Within r²SCAN+rVV10, the Bi(0001)/NiSi(210) (MnP type) interface is found to have a W_sep of 1.06 J/m², a work of adhesion (capped at twice the metal surface energy) of 0.62 J/m², a wetting angle of 0 deg and an interfacial spacing d of 1.92 Å.
Within r²SCAN with HSE06 band edges, InGaAs2(110) covered by LaSi2 (remark: this method failed a lab check: a barrier's change between two contacts on one III–V crystal; this method failed a lab check: a barrier's change between two nitrides or other such compounds on Si or Ge) is found to have an n-SBH of -0.16 eV and a p-SBH of 0.68 eV.
Within r²SCAN+rVV10, the 2D heterostructure arsenene/Sb2Te3 is found to have a binding energy Eb of 14.45 meV/Å², a vdW gap width of 3.482 Å and a potential step due to the interface dipole of 0.064 eV.
Within r²SCAN+rVV10, Cmcm YSi(010) on P21/c Ba2Bi2O5(10-1) (remark: this method failed a lab check: work of separation) is found to have a W_sep of 2.17 J/m².
Within r²SCAN+rVV10, the Mg(0001)/MoB(112) (α-MoB type) interface is found to have a W_sep of 2.41 J/m², a work of adhesion (capped at twice the metal surface energy) of 1.33 J/m², a wetting angle of 0 deg and an interfacial spacing d of 1.91 Å.
Tl(0001) on Y2SiO5(001) (X2 oxyorthosilicate structure) was studied in r²SCAN+rVV10 with HSE06 band edges, where its n-SBH equals 2.84 eV.
Within r2SCAN, amorphous Ge0.6Ba0.4O1.6 on 4H-SiC (remark: a learned potential made the glass) is found to have a density of the insulating layer of 4.583 g cm⁻³ and an ion-clamped dielectric constant of the insulator of 2.927.
the InP/CdSSe (Se content 37.5%) heterojunction on InP(110) was studied in HSE06 + spin-orbit coupling, where its VBM of the first layer relative to the second layer equals 0.598 eV, its theoretical Eg(first layer) equals 1.384 eV and its theoretical Eg(second layer) equals 1.755 eV.
a hexagonal Mg(0001)/hexagonal YSi2(10-11) stack was studied in r²SCAN+rVV10, where its W_sep equals 1.33 J/m², its minimum interfacial distance equals 2.68 Å and its Φ(film) − Φ(substrate) equals -0.31 eV.
Within r²SCAN+rVV10, the Au(001)/Si3N4(10−10) (β-silicon nitride structure) interface is found to have an interfacial spacing d of 2.03 Å.
Within r²SCAN+rVV10, a tetragonal InGaAs2(112) [zincblende (110)]/chalcopyrite CuAlTe2(110) stack, fit 2 is found to have a W_sep of 1.22 J/m², a minimum distance across the interface of 2.34 Å and an interfacial dipole shift of -0.08 eV.
bilayer HfS2 was studied in r²SCAN+rVV10 (remark: this method failed a lab check: work of separation), where its work of separation W_sep equals 0.271 J/m².
the 2D heterostructure PtTe2/PdSe2 was studied in r²SCAN+rVV10 with HSE06 band edges (remark: this method failed a lab check: barrier for holes), where its VBM of the bottom layer relative to the top layer equals -1.323 eV.
the Ca0.5Pb0.5Hf0.25Ti0.75O3/KTaO3 heterojunction on SrTiO3(001) was studied in a dielectric-dependent hybrid + spin-orbit coupling (remark: this method failed a lab check: barrier for electrons), where its CBM of the second layer relative to the first layer equals -0.092 eV.
AlAs0.3125P0.0625Sb0.625/Al0.5625Ga0.4375P0.1875Sb0.8125 on GaSb(001) was studied in HSE06 + spin-orbit coupling, where its CBM of the second layer relative to the first layer equals 0.110 eV, its VBM of the first layer relative to the second layer equals -0.242 eV, its theoretical Eg(first layer) equals 1.275 eV and its theoretical Eg(second layer) equals 1.144 eV.
the NbSe2/MoS2 monolayer junction was studied in r²SCAN+rVV10, where its unrelaxed work of adhesion equals 0.306 J/m², its height of the monolayer above the substrate surface equals 3.346 Å, its contact work function equals 5.791 eV and its vacuum level change (sheet-covered minus bare surface) equals -0.157 eV.
GaP(001) covered by Pt3Sn was studied in r2SCAN, where its specific interface energy γi equals 0.37 J/m².
3C-SiC(110) covered by Li was studied in r2SCAN, where its specific interface energy γi equals 1.05 J/m².
Within r²SCAN+rVV10, R-3m Ca2PI(0001) on Fd-3m La2Zr2O7(110) is found to have a W_sep of 0.15 J/m², a minimum interfacial distance of 3.34 Å and an interface dipole potential step ΔV of -0.24 eV.
rhombohedral NaScO2(10-14) deposited on wurtzite-stannite Cu2CdSiS4(110) was studied in r²SCAN+rVV10 with HSE06 band edges, where its VBM of the film relative to the substrate equals -1.32 eV and its CBM of the film relative to the substrate equals 2.11 eV.
Within HSE06 + spin-orbit coupling, the SiGe (Ge content 90.625%)/In0.4375Ga0.5625As0.0625P0.9375 heterojunction on Ge(110) is found to have a VBM of the first layer relative to the second layer of 0.927 eV, a theoretical Eg(first layer) of 0.749 eV and a theoretical Eg(second layer) of 1.888 eV.
Within r²SCAN+rVV10, monolayer GaSe on Ni(111) is found to have an unrelaxed work of adhesion of 0.932 J/m², a height of the monolayer above the substrate surface of 2.235 Å, a contact work function of 4.975 eV and a vacuum level change (sheet-covered minus bare surface) of -0.751 eV.
Within r²SCAN+rVV10 with HSE06 band edges, the A15 W(111)/cubic ZrO2(111) interface (remark: this method failed a lab check: a barrier's change between two metals on one substrate) is found to have an n-SBH of 1.37 eV and a p-SBH of 3.63 eV.
Within HSE06 + spin-orbit coupling, the InGaAs (In content 37.5%)/In0.375Al0.625As0.9375Sb0.0625 heterojunction on AlAs0.5625Sb0.4375(001) is found to have a CBM of the second layer relative to the first layer of 0.623 eV, a VBM of the first layer relative to the second layer of 0.260 eV, a theoretical Eg(first layer) of 0.604 eV and a theoretical Eg(second layer) of 1.487 eV.